Calculated properties

- Al6Sb4Te3 (space group Imm2): r²SCAN+rVV10 magnetic moment 0.00 Bohr magnetons per atom
- Rh3Ga3Ge4 (space group Im-3m): r²SCAN magnetic moment 0.00 Bohr magnetons per atom
- Ga3MgGeN5 (space group C2221): r²SCAN magnetic moment 0.00 Bohr magnetons per atom
- AuSbS2 (space group C2/c): r²SCAN magnetic moment 0.00 Bohr magnetons per atom